{"formula": "alpha-quartz SiO2", "sg": "P3_221", "case": "P–vacancy complex (P_Si–V_Si), charge -3, atom: P with 4 O at 1.46 to 1.60 Å, part of the defect", "xc": "r2SCAN ΔSCF", "remark": "such values missed their lab check, which had only other elements", "final-state (screening) part of the P 2p shift (relative to P on Si's site at charge +1) [eV]": -0.02}